Calculated properties

## the reaction Al(CH3)2Cl* → Al(CH3)Cl* + CH3* on Al-terminated γ-TiAl(110) precovered with 17.5 Al per nm², 1.37 nm² cell
r²SCAN+rVV10//rev-vdW-DF2 results
remark: the same calculation in rev-vdW-DF2 missed its lab check on clean surfaces' barriers; an adsorbed state may be short-lived; the barrier may be too high, as the path starts above the reactants' lowest state; the slab's lower magnetic state isn't used
reaction barrier measured from the adsorbed reactant: 0.53 eV